{"formula": "the reaction MoO2F2* → MoOF2* + O* on Mo(110) precovered with 10.7 NH per nm²", "case": "1.12 nm² cell", "xc": "rev-vdW-DF2", "remark": "the barrier may be too high, as the path starts above the reactants' lowest state; the saddle has no imaginary mode on a rigid slab; the layer rearranges into a higher form than its reference, and a lower one may exist; the saddle is mainly another motion than the bond's breaking", "transition-state Mo–O bond length for the bond being broken [Å]": 1.88, "transition-state net Bader charge of the adsorbate [e]": -1.76, "ZPE difference between transition state and initial state [eV]": 0.00}
{"formula": "the reaction MoOBr4* → MoBr4* + O* on Si-terminated Mo5Si3(110)", "xc": "rev-vdW-DF2", "remark": "the barrier may be far too high, as the path may not begin at the reactant's lowest pose", "transition-state Mo–O bond length for the bond being broken [Å]": 2.91, "magnitude of the imaginary frequency at the transition state in the rigid-slab approximation [1/cm]": 86, "transition-state net Bader charge of the adsorbate [e]": -2.32, "ZPE difference between transition state and initial state [eV]": -0.02}